DFT results

Mo6 Nb1 V1 [Amm2] was studied in GGA-PBEsol, where its N(E) within ~0.2 eV of EF equals 0.530 states/eV per atom, its shear modulus (VRH average) equals 118.5 GPa, its Hill Young's modulus EH equals 308.5 GPa, its Poisson's ratio (Hill) equals 0.302, its longitudinal wave velocity of the polycrystalline aggregate equals 6.528 km/s and its transverse wave speed cT in a polycrystalline solid equals 3.480 km/s.
Within HSE, Hf4 In1 Nb4 Sn1 [Cmmm] is found to have a N(E) within ~0.2 eV of EF of 0.651 states/eV per atom.
hafnium ditelluride (HfTe2) [P63mc] (at p = 1.5 GPa) was studied in LDA+SOC, where its N(E) within ~0.2 eV of EF equals 0.327 states/eV per atom.
Within r²SCAN, Si2 Ta1 Ti1 [P2/m] (at the lattice parameters of TiTaAl2) is found to have a N(E) within ~0.2 eV of EF of 0.765 states/eV per atom and a mean Fermi speed of 4.345 10⁵ m/s.
Al4 Co1 Pt3 [R3] (at p = 3 GPa) was studied in HSE, where its N(E) within ~0.2 eV of EF equals 0.430 states/eV per atom.
In3 Nb5 [Cmmm] was studied in HSE, where its N(E) within ~0.2 eV of EF equals 0.471 states/eV per atom.
Cu1 Mg1 Pt1 Sc1 [F-43m] was studied in r²SCAN-L, where its N(E) within ~0.2 eV of EF equals 0.588 states/eV per atom and its mean Fermi speed equals 5.966 10⁵ m/s.
Al1 In1 Pd2 [P4/mmm] was studied in N12, where its N(E) within ~0.2 eV of EF equals 0.335 states/eV per atom, its free-carrier plasma energy averaged over all directions equals 7.357 eV, its ħω_p,ab equals 7.663 eV, its ωp ∥ c equals 6.703 eV, its directionally averaged resistivity–mean free path product equals 9.294 10⁻¹⁶ Ω m² and its resistivity–mean free path product in the basal plane equals 8.493 10⁻¹⁶ Ω m².
Within r²SCAN+rVV10+SOC, Hf1 Pt1 Re1 Se6 [P3m1] is found to have a N(E) within ~0.2 eV of EF of 0.238 states/eV per atom, a largest on-site spin moment of 2.225 Bohr magnetons and a max. abs. orbital moment on a single atom of 0.023 Bohr magnetons.
Sc2 Se1 Te1 [P-6m2] (uniaxially strained by +3% along [0001]) was studied in r²SCAN, where its N(E) within ~0.2 eV of EF equals 0.707 states/eV per atom, its mean Fermi speed equals 3.028 10⁵ m/s, its free-carrier plasma energy averaged over all directions equals 2.905 eV, its ħω_p,ab equals 2.795 eV, its ωp ∥ c equals 3.113 eV and its directionally averaged resistivity–mean free path product equals 21.13 10⁻¹⁶ Ω m².
Within r²SCAN, Mn2CoSn [F-43m] is found to have a N(E) within ~0.2 eV of EF of 0.227 states/eV per atom, a mean Fermi speed of 7.611 10⁵ m/s, a spin polarization around the Fermi energy of 44.60 % and a largest on-site spin moment of 3.921 Bohr magnetons.
Within rev-vdW-DF2, A15 Mo3Sn [Pm-3n] is found to have a N(E) within ~0.2 eV of EF of 0.572 states/eV per atom.
MgSn2 [C2/m] was studied in MS-PBEl, where its N(E) within ~0.2 eV of EF equals 0.515 states/eV per atom and its mean Fermi speed equals 10.79 10⁵ m/s.
Within optB88-vdW, Co1 Cu1 Ti1 W1 [Pmmm] (uniaxially strained by +2% along [001]) is found to have a N(E) within ~0.2 eV of EF of 0.920 states/eV per atom and a mean Fermi speed of 3.706 10⁵ m/s.
Within optB88-vdW, Ni2Ir [P-6m2] is found to have a N(E) within ~0.2 eV of EF of 1.968 states/eV per atom, a spin polarization around the Fermi energy of -15.26 % and a largest on-site spin moment of 0.586 Bohr magnetons.
Rh3 Zr1 [Pm-3m] (at the lattice parameters of TiRh3) was studied in HSE, where its N(E) within ~0.2 eV of EF equals 0.520 states/eV per atom and its mean Fermi speed equals 6.635 10⁵ m/s.
P1 Rh1 Ta1 [P-62m] was studied in revTPSS, where its N(E) within ~0.2 eV of EF equals 0.542 states/eV per atom.
Within HISS, Al1 Nb1 Pd2 [P4/mmm] is found to have a N(E) within ~0.2 eV of EF of 0.441 states/eV per atom, a mean Fermi speed of 6.061 10⁵ m/s, a shear modulus (VRH average) of 73.66 GPa, a Hill Young's modulus EH of 196.1 GPa, a stiffness matrix element C11 of 270.4 GPa and a stiffness matrix element C12 of 134.1 GPa.
Co2 Fe1 N1 Pd1 [P4/mmm] (applied [110]–[001] shear of +1.12%) was studied in SCAN, where its N(E) within ~0.2 eV of EF equals 0.555 states/eV per atom, its spin polarization around the Fermi energy equals -74.88 % and its largest on-site spin moment equals 3.027 Bohr magnetons.
Within HSE, Cu1 In1 Pd2 [P4/mmm] is found to have a N(E) within ~0.2 eV of EF of 0.169 states/eV per atom and a mean Fermi speed of 8.808 10⁵ m/s.
Within r²SCAN+rVV10, Mg1 Ni2 Ta1 [Fm-3m] (at the lattice parameters of MgTaRu2) is found to have a N(E) within ~0.2 eV of EF of 0.875 states/eV per atom, a mean Fermi speed of 3.324 10⁵ m/s and a largest on-site spin moment of 0.000 Bohr magnetons.
Within GGA-PBEsol, PdGe [R-3m] is found to have a N(E) within ~0.2 eV of EF of 0.407 states/eV per atom, a mean Fermi speed of 8.786 10⁵ m/s, a free-carrier plasma energy averaged over all directions of 7.348 eV, a ħω_p,ab of 7.531 eV, an ωp ∥ c of 6.968 eV and a directionally averaged resistivity–mean free path product of 8.701 10⁻¹⁶ Ω m².
Within GGA-PBEsol, perovskite Ti3AlC is found to have a N(E) within ~0.2 eV of EF of 0.586 states/eV per atom.
Ca1 Cu4 Zn2 [I4/mmm] (at the lattice parameters of CaAg4Zn2) was studied in r²SCAN+SOC, where its N(E) within ~0.2 eV of EF equals 0.330 states/eV per atom.
Within HSE, rhodium monophosphide (RhP) [Pnma] (at the lattice parameters of CoP) is found to have a N(E) within ~0.2 eV of EF of 0.240 states/eV per atom.
Within LDA, MgLaPt2Al2 [P-3m1] is found to have a N(E) within ~0.2 eV of EF of 0.613 states/eV per atom.
Within GGA-PBEsol, Ca1 Ge1 Pd3 [P4mm] is found to have a N(E) within ~0.2 eV of EF of 0.256 states/eV per atom, a shear modulus (VRH average) of 41.12 GPa, a Hill Young's modulus EH of 109.8 GPa, a stiffness matrix element C11 of 151.2 GPa, a stiffness matrix element C12 of 70.18 GPa and a stiffness matrix element C13 of 96.88 GPa.
Hf3 Te2 [I4/mmm] (+0.75% biaxial strain parallel to (001)) was studied in r²SCAN, where its N(E) within ~0.2 eV of EF equals 0.455 states/eV per atom.
L12 Ni3Sn (+3% biaxial strain in (001), no Poisson relaxation) was studied in GGA-PBEsol, where its N(E) within ~0.2 eV of EF equals 0.729 states/eV per atom, its mean Fermi speed equals 1.406 10⁵ m/s, its strain energy equals 26.95 meV atom⁻¹ and its mean in-plane stress (negative in compression) equals 10.72 GPa.
As2 La3 P1 [P-3m1] was studied in GGA-PBEsol, where its N(E) within ~0.2 eV of EF equals 0.116 states/eV per atom, its shear modulus (VRH average) equals 43.17 GPa, its Hill Young's modulus EH equals 108.2 GPa, its stiffness matrix element C11 equals 127.3 GPa, its stiffness matrix element C12 equals 38.60 GPa and its stiffness matrix element C13 equals 53.33 GPa.
Within r²SCAN+D3(BJ)-ATM+SOC, As2 B3 P2 Sb1 [P3m1] is found to have a N(E) within ~0.2 eV of EF of 0.112 states/eV per atom.
hexagonal YPdAl [P-62m] was studied in r²SCAN (remark: doubtful: the average over energy may be far from the value at the Fermi level itself, and can even change the other way), where its N(E) within ~0.2 eV of EF equals 0.635 states/eV per atom.